First-principles data

formula  symmetry  system  measured  theory  lattice thermal conductivity along the c axis at 300 K (BTE, r2SCAN) [W/m-K]
Be4Te3Se  P-43m  temperature: 300  -  DFT (r2SCAN)  40.32
BOPZn  #160  temperature: 300, grain: 20  -  DFT (r2SCAN)  26.65
Al$_4$CdP$_4$S  #82  temperature: 300  -  DFT (r2SCAN)  12.08
AlAs$_2$GaGe$_4$  #160  temperature: 300  -  r2SCAN+rVV10  27.40
CuAu-ordered Ga$_{0.5}$Al$_{0.5}$As  -  temperature: 300  Ga0.5Al0.5As (alloy, F-43m): thermal conductivity 11 W/(m K) (alloy)  DFT (r2SCAN)  38.72
corundum (Al$_2$O$_3$)  -  temperature: 300  thermal conductivity 0.4 W/(cm K) (sapphire, single crystal, along c, 300 K)  DFT (r2SCAN)  38.81
LuOF  F-43m  temperature: 300, grain: 20  -  DFT (r2SCAN)  11.54
AsKZn  #194  temperature: 300  -  DFT (r2SCAN)  1.46
Ga$_6$LiSi  #166  temperature: 300  -  r2SCAN+rVV10  3.52
Ag$_2$CdGeTe$_4$  #82  temperature: 300  -  DFT (r2SCAN)  1.12
half-Heusler GeNiTi  #216  temperature: 300, grain: 20  -  r2SCAN+rVV10  26.82
BeLiP  #186  temperature: 300, grain: 20  -  r2SCAN+rVV10  11.73
CSi  #166  temperature: 300  CSi (6H, P63mc): thermal conductivity 273 W/(m K) (single crystal, along c, 300 K, semi-insulating)  DFT (r2SCAN)  48.24
Cs4CdIn2Si20  P42/mmc  temperature: 300  -  DFT (r2SCAN)  5.32
AlN  Fm-3m  temperature: 300, grain: 20  AlN (2H, P63mc): thermal conductivity 2.85 W/(cm K)  DFT (r2SCAN)  75.33
As$_3$CaCuTeTh$_2$  #5  temperature: 300  -  DFT (r2SCAN)  1.09